DFT results

Compound & Space group & Functional & Remark & Top optical phonon [cm-1] \\
\hline
TiPtCuAl & #216 & PET-OMat-S (machine-learned potential) & without LO-TO splitting & 274 \\
CoAgAl & #107 & MACE-MPA-0 (machine-learned potential) & without LO-TO splitting & 269 \\
FePdAl2 & P4/mmm & GGA-PBEsol & without LO-TO splitting & 427 \\
Ti2PtAgAl2 & P-6m2 & EAM (force field) & without LO-TO splitting & 289 \\
Cu$_4$ZnAl & #12 & MACE-MPA-0 (machine-learned potential) & without LO-TO splitting & 289 \\
MgTiAu$_4$ & #123 & PET-OMAD-S (machine-learned potential) & without LO-TO splitting & 247 \\
Li$_2$NbO$_3$ & #12 & GGA-PBEsol & without LO-TO splitting & 673 \\
Cs$_4$TlCl$_5$ & #79 & MACE-MPA-0 (machine-learned potential) & without LO-TO splitting & 120 \\
Au$_3$Cu$_2$ & #12 & GGA-PBEsol & without LO-TO splitting & 184 \\
CrCo$_2$ & #63 & MEAM (force field) & without LO-TO splitting & 241 \\
IrSnSe & #14 & GGA-PBEsol & without LO-TO splitting & 273 \\
ZrTa$_2$NbN$_4$ & #99 & GGA-PBEsol & without LO-TO splitting & 590 \\